Ce1 Co2 Ge2 [I4/mmm], no spin
functional: r2SCAN
D_calc: 8.35 g/cm³
cohesive energy (E_coh): 4.72 eV/atom
N(E_F): 0.99 per eV per atom

Ge2 S6 Si1 [Ibam]
functional: r²SCAN+rVV10
D_calc: 2.88 g/cm³
energy relative to competing phases: 47 meV/atom
cohesive energy (E_coh): 3.96 eV/atom